DFT results

[DFT-PBEsol] CaPbHf2O6 (space group Imm2): hole mass (harmonic mean over directions) = 1.728 m_e
[hybrid DFT (HSE06)] CdMgSTe (space group Pmm2), -4.5% isotropic strain within the (001) plane: calculated smallest direct gap = 1.759 eV
[MACE-MPA-0 (machine-learned potential)] ZnMg3Cd2S6 (space group P1): lowest optical phonon at the zone centre (negative if imaginary) = 54.08 cm⁻¹
[vdW-DF3-opt2] LaPtAsF (space group P4/nmm) (remark: doubtful: it includes the strain energy of another functional's geometry): formation energy = -2.00 eV per atom
[DFT (r2SCAN)] Ta2BaK2O7 (space group I4/mmm): lowest optical phonon at the zone centre (negative if imaginary) = 69.08 cm⁻¹, mean electronic relative permittivity = 3.938, long-wavelength refractive index (mean over directions) = 1.984, birefringence (extraordinary less ordinary index) = -0.135
[PET-OMAD-S (machine-learned potential)] IrKTe2 (space group P-3m1): lowest optical phonon at the zone centre (negative if imaginary) = 90.92 cm⁻¹, mean lattice thermal conductivity at 300 K = 5.484 W/(m K), lattice thermal conductivity across the c axis at 300 K = 7.512 W/(m K), lattice thermal conductivity along the c axis at 300 K = 1.429 W/(m K), mean lattice thermal conductivity at 300 K with a single isotope of each element = 5.570 W/(m K)
[TM] AuPd2V (space group P4/mmm), uniaxial strain ε = +1.5% along [100]: volume = 14.9 Å³ per atom
[DFT (r2SCAN)] FeNb3Ti2 (space group R-3m): volume = 17.0 Å³ per atom
[DFT (r2SCAN)] Cu2PtNiSr4P4 (space group Imm2), +2% isotropic strain within the (001) plane: longest distance from P to its first shell of neighbours = 2.425 Å, strain normal to the (001) plane = -1.042 %
[WC] AlV (space group Cmmm): density of states within about 0.2 eV of the Fermi level = 0.608 states/eV per atom, mean Fermi velocity = 3.649 10⁵ m/s
[DFT-PBEsol] CaB2C2 (space group Pnnm): bulk modulus = 130 GPa
[DFT-PBEsol] Y10PN (space group P2/m), +3% isotropic strain within the (001) plane: density of states within about 0.4 eV of the Fermi level = 1.306 states/eV per atom, energy relative to the unstrained cell = 17.41 meV/atom, mean in-plane stress, positive in tension = 3.137 GPa
[DFT-PBEsol] ordered Hg0.8Cd0.2S (space group I-4m2): lowest optical phonon at the zone centre (negative if imaginary) = 22.74 cm⁻¹
[DFT-PBEsol] NiAlP (space group I4/mmm): bulk modulus = 136 GPa
[r2SCAN+rVV10] GeIn2Te4 (space group R-3m): density = 6.410 g/cm³, mean distance to the nearest neighbour = 2.903 Å, lattice constant a = 4.239 Å, lattice constant c = 40.58 Å, mean distance from the In site to its 6 nearest neighbours = 3.014 Å
[GFN1-xTB (tight binding)] ordered AgCl0.75Br0.25 (space group I-42m), uniaxial strain ε = -1.5% along [001]: volume = 28.6 Å³ per atom
[SevenNet-0 (machine-learned potential)] BiPbPtO6 (space group P312), -1.2% isotropic strain within the (0001) plane (remark: without LO-TO splitting): highest zone-center phonon frequency = 525 cm⁻¹
[v2-sregTM] Ge5SSe3Te (space group R3m) (remark: doubtful: the gap is so narrow that the bands may be inverted): mean electron effective mass = 0.26 electron masses
[PET-OMat-S (machine-learned potential)] Rb2K2BeP2 (space group R3m): transverse speed of sound in a polycrystal = 1.873 km/s, elastic Debye temperature = 190.5 K
[DFT (r2SCAN)] ZrMg2S3O (space group Cm): lowest optical phonon at the zone centre (negative if imaginary) = 90.06 cm⁻¹, mean electronic relative permittivity = 4.646, long-wavelength refractive index (mean over directions) = 2.155
[DFT (r2SCAN)] Sr2As2O2Te3 (space group C2/m): calculated band gap = 0.57 eV
[DFT-PBEsol] phi-In2Ag (space group I4/mcm), -2% isotropic strain within the (001) plane: lowest optical phonon at the zone centre (negative if imaginary) = 52.98 cm⁻¹
[PET-OMat-S (machine-learned potential)] Al2ZnO4 (space group Imma): mean lattice thermal conductivity at 300 K = 13.16 W/(m K), mean lattice thermal conductivity at 300 K with a single isotope of each element = 13.54 W/(m K) [lab value: Al2ZnO4 (Fd-3m): thermal conductivity = 27.3 W/(m K) (ceramic, 97.0% dense, xenon flash)]
[DFT-PBEsol] Ca4PbTe5 (space group I4/mmm): calculated smallest direct gap = 1.238 eV